First-principles data

- ligand-exchange pathway from TaF5 + TiCl4 to TaClF4 + TiCl3F in the gas phase: collision-limit rate theory on PBE0-D3(BJ)//ωB97X-D3(BJ) (remark: not checked against measurements; no saddle was found, and the real rate may be far lower) upper-bound log₁₀[k_∞(100 °C)/(cm³ molec⁻¹ s⁻¹)] -9.9, upper-bound log₁₀[k_∞(200 °C)/(cm³ molec⁻¹ s⁻¹)] -9.8, upper-bound log₁₀[k_∞(300 °C)/(cm³ molec⁻¹ s⁻¹)] -9.7, upper-bound log₁₀[k_∞(400 °C)/(cm³ molec⁻¹ s⁻¹)] -9.7
- non-polar orthorhombic (Pbcn) Hf0.75Zr0.25O2 with uncompensated vacancies on 1.56% of the O sites, unstressed, disorder represented by a single Hf24Zr8O63 quasirandom cell: r2SCAN (remark: not checked against measurements) smallest pseudocubic lattice constant 4.940 Å, intermediate-length cell edge in the pseudocubic setting 5.211 Å, longest edge of the pseudocubic cell 5.709 Å
- amorphous Al2O3 with 7.2 OH groups/nm², O atom (bonded to C and Hf, and to Al of the surface; O-C 1.42 Å, O-Hf 2.23 Å, O-surface Al 1.78 Å) of intact adsorbed Hf(OMe)4, surface coverage 0.90 nm⁻²: PBEsol ΔSCF on r2SCAN+rVV10 geometries (remark: its lab check passed, but had no case like this; one small patch, and a learned potential made the glass; the surface is metastable, as it has a lower form; partly dissociated, with a bond stretched by over 18%; a bond of the surface opens) O 1s core-electron binding energy (CEBE) from the adsorbate-free substrate's vacuum level on a scale anchored to one measured line 537.15 eV, O 1s BE shift from the substrate signal 1.11 eV
- α-quartz SiO2(0001) slab at a geminal hydroxyl coverage of 9.7 OH/nm², etch step (*O)2SiF2 + PF3(g) → (*O)SiF3 + *OPF2 (PF3 breaking the Si-O back bond), A_cell = 1.44 nm²: transition-state theory on HSE06-D3(BJ)//r2SCAN+rVV10 (remark: r2SCAN+rVV10 missed its lab check on barriers) log base 10 of the number of barrier crossings per second per open site from the gas at 25 °C and 1 Torr -52.5, log base 10 of the number of barrier crossings per second per open site from the gas at 250 °C and 1 Torr -29.8, log base 10 of the number of barrier crossings per second per open site from the gas at 600 °C and 1 Torr -17.5, common logarithm of the rate coefficient in s⁻¹ for crossing the barrier from the adsorbed state at 25 °C -44.9, common logarithm of the rate coefficient in s⁻¹ for crossing the barrier from the adsorbed state at 250 °C -21.1
- pristine cobalt (0001) substrate, surface Co atom (bonded to 9 Co, and to Cl of the adsorbate; 0.1 Å above the adsorbate-free surface's top heavy atom; one of 6 alike) beside reacted MoCl5 (split into Cl4Mo (on Co) and Cl (on Co)), surface coverage 1.19 nm⁻²: r2SCAN on r2SCAN+rVV10 geometries (remark: other products may be lower) net Bader charge of the cobalt atom in the ground state 0.15 e, final-state Bader charge of Co, including the core-hole charge 0.02 e, local spin moment m_s(Co) in the ground state 1.89 μ_B, local spin moment of Co in the presence of the core hole 0.55 μ_B
- clean Si0.75Ge0.25(001)-2×1, band of the Si-H stretch of SiH bonded to Ge and two Si (one mode per cell) at the reacting site after the step SiH4(g) → SiH3* + H* (at the two atoms of one dimer (bare Si and bare Si)), 2.4 nm² cell: r2SCAN+rVV10 (remark: the product may have lower forms) bond length averaged over the stretching bonds 1.493 Å, Cartesian IFC between the bonded atoms in the bond direction 16.1 eV/Å²
- gaseous HO2, name: hydroperoxyl radical: ωB97M-V without VV10//ωB97X-D3(BJ) (remark: not checked against measurements) mean static electronic polarizability volume α′ 1.94 Å3
- gas-phase dissociative ionization e⁻ + InCl2(OSiMe3) → InCl(OSiMe3) + Cl⁺ + 2 e⁻: PBE0-D3(BJ)//ωB97X-D3(BJ) (remark: not checked against measurements) thermodynamic threshold energy at 0 K 16.66 eV
- Pd single atom on pristine 1H-phase MoS2 monolayer, free-standing, at its final position after adsorption: r2SCAN+rVV10 (remark: this method missed its lab check) out-of-plane distance from the centre plane of the sheet 2.81 Å
- initially clean monoclinic HfO2(-111) with 6.9 O atoms per nm² replaced by S, 1.31 nm² slab cell: r2SCAN+rVV10 (remark: a rebuilt layer, which a real surface needn't reach; from a provisional projection) S-Hf ICOHP (avg.), added S attached to 3 Hf -3.83 eV, mean ICOBI per S–Hf bond, added S with 3 Hf neighbours 0.66
- wurtzite AlN (space group P63mc), C on N's site next to interstitial H, charge +1, spin 1/2, about Cs symmetry, nucleus: N with 4 Al at 1.85 to 1.92 Å, 3.09 Å from the atom with the most spin, mean of 2 alike: HSE06 ¹⁴N principal hyperfine coupling constant (smallest in magnitude) 0.88 MHz, nitrogen-14 hyperfine interaction tensor eigenvalue with the middle absolute value 0.90 MHz, largest-magnitude principal component of the nitrogen-14 hyperfine interaction 8.44 MHz, core-polarization correction to the ¹⁴N Fermi-contact hyperfine coupling -2.39 MHz
- SiCl3CH2CHCH2 adsorbed on Si-terminated CoSi2(111): rev-vdW-DF2 (remark: this method missed its lab check) adsorption energy E_ads (negative = bound) -0.66 eV, formation energy ΔE_f with respect to gaseous CH4, SiH4, HCl and H2 -0.23 eV